Calculated properties

crystal & space group & theory & remark & ratio of bulk to shear moduli (K/G) & v$_l$ [km s⁻¹] & v$_t$ [km s⁻¹] & mean acoustic wave velocity [km s⁻¹] & characteristic Debye temperature Θ [K] & κ$_{ph}$,min [W/mK] \\
\hline
YCoRhSi2 & I-4m2 & r2SCAN meta-GGA & metallic, and in good metals electrons carry most of the heat & 1.61 & 6.65 & 3.87 & 4.30 & 514 & 1.3 \\
LaPdF$_7$ & #14 & r2SCAN meta-GGA & - & 1.80 & 4.01 & 2.26 & 2.52 & 301 & 0.77 \\
Mg$_3$NiAg$_2$ & #123 & r2SCAN meta-GGA & metallic, and in good metals electrons carry most of the heat & 2.21 & 4.61 & 2.45 & 2.74 & 319 & 0.81 \\
Sc$_4$Pt$_3$Zn & #166 & r2SCAN meta-GGA & metallic, and in good metals electrons carry most of the heat & 4.08 & 4.23 & 1.82 & 2.05 & 234 & 0.64 \\
Sc6Cu5Ge & Immm & r2SCAN meta-GGA & metallic, and in good metals electrons carry most of the heat & 2.25 & 5.35 & 2.83 & 3.16 & 364 & 0.92 \\
Ba$_2$HfSe$_2$S$_2$ & #139 & r2SCAN+rVV10 & - & 1.88 & 4.27 & 2.38 & 2.65 & 259 & 0.54 \\
FeNiPd4 & C2/m & r2SCAN meta-GGA & metallic, and in good metals electrons carry most of the heat & 2.67 & 5.00 & 2.50 & 2.81 & 347 & 0.96 \\
Zr$_2$Co$_3$Ni & #166 & r2SCAN meta-GGA & metallic, and in good metals electrons carry most of the heat & 2.41 & 5.47 & 2.83 & 3.17 & 391 & 1.1 \\
La$_5$Pt$_2$Sn & #140 & r2SCAN meta-GGA & metallic, and in good metals electrons carry most of the heat & 3.42 & 3.00 & 1.38 & 1.55 & 149 & 0.33 \\
Ag$_3$CuIn$_4$Te$_8$ & #81 & r2SCAN+rVV10 & - & 3.06 & 3.34 & 1.60 & 1.80 & 167 & 0.36 \\
MgPd$_2$Si & #63 & r2SCAN meta-GGA & metallic, and in good metals electrons carry most of the heat & 2.39 & 5.10 & 2.64 & 2.96 & 355 & 0.94 \\
LaMgNiFeO6 & Pc & r2SCAN+U & - & 2.14 & 6.90 & 3.70 & 4.13 & 559 & 1.6 \\
CsLaZnTe$_3$ & #63 & r2SCAN+rVV10 & - & 1.87 & 2.57 & 1.44 & 1.60 & 142 & 0.27 \\
HfFeP & P-62m & r2SCAN meta-GGA & metallic, and in good metals electrons carry most of the heat & 1.66 & 5.64 & 3.26 & 3.62 & 447 & 1.2 \\
Sr$_3$Ag$_4$Al$_2$ & #12 & r2SCAN meta-GGA & metallic, and in good metals electrons carry most of the heat & 2.50 & 3.45 & 1.76 & 1.97 & 198 & 0.44 \\
SrAg2F11 & I4/mcm & r2SCAN meta-GGA & - & 2.35 & 4.27 & 2.22 & 2.49 & 297 & 0.78 \\
Sr2AgSn6 & Amm2 & r2SCAN meta-GGA & metallic, and in good metals electrons carry most of the heat & 1.69 & 3.50 & 2.01 & 2.24 & 216 & 0.44 \\
CuMnFeTe$_4$ & #91 & r2SCAN meta-GGA & metallic, and in good metals electrons carry most of the heat & 3.01 & 3.53 & 1.69 & 1.90 & 194 & 0.45 \\
Bi$_2$Se$_2$S & #166 & r2SCAN+rVV10 & - & 1.64 & 2.94 & 1.70 & 1.89 & 185 & 0.38 \\
Ni$_4$Ir$_3$ & #139 & r2SCAN meta-GGA & metallic, and in good metals electrons carry most of the heat & 1.91 & 5.30 & 2.94 & 3.28 & 422 & 1.2 \\
Mn$_2$CoRu & #123 & r2SCAN meta-GGA & metallic, and in good metals electrons carry most of the heat & 1.80 & 6.16 & 3.48 & 3.87 & 496 & 1.4 \\
FeNbF6 & P-1 & r2SCAN+U & - & 0.91 & 3.14 & 2.09 & 2.29 & 281 & 0.69 \\
VFeAl$_{12}$ & #38 & r2SCAN meta-GGA & metallic, and in good metals electrons carry most of the heat & 1.59 & 7.65 & 4.47 & 4.96 & 593 & 1.5 \\
TaO(AsO$_4$) & #62 & r2SCAN meta-GGA & - & 2.77 & 5.99 & 2.96 & 3.32 & 394 & 1.1 \\
Sr3WN4 & Pmn21 & r2SCAN meta-GGA & - & 4.44 & 4.33 & 1.80 & 2.04 & 226 & 0.61 \\
lautite (CuAsS) & - & r2SCAN meta-GGA & - & 2.21 & 5.00 & 2.66 & 2.97 & 330 & 0.80 \\
Y$_4$Cu$_2$AuZn & #166 & r2SCAN meta-GGA & metallic, and in good metals electrons carry most of the heat & 2.15 & 4.19 & 2.25 & 2.51 & 267 & 0.62 \\
Zr$_2$TiTe$_6$ & #12 & r2SCAN+rVV10 & metallic, and in good metals electrons carry most of the heat & 1.43 & 2.96 & 1.78 & 1.97 & 189 & 0.38 \\
Ca$_2$NiAl$_4$Sn$_2$ & #139 & r2SCAN meta-GGA & metallic, and in good metals electrons carry most of the heat & 1.57 & 5.28 & 3.10 & 3.43 & 370 & 0.84 \\
Ba$_3$SnP$_3$ & #14 & r2SCAN+rVV10 & - & 1.85 & 3.92 & 2.20 & 2.45 & 231 & 0.46 \\
Sc$_4$CoNi$_2$Cu & #166 & r2SCAN meta-GGA & metallic, and in good metals electrons carry most of the heat & 1.92 & 5.69 & 3.15 & 3.51 & 415 & 1.1 \\
Li$_2$CaSiS$_4$ & #121 & r2SCAN meta-GGA & - & 1.93 & 5.99 & 3.32 & 3.70 & 410 & 0.98 \\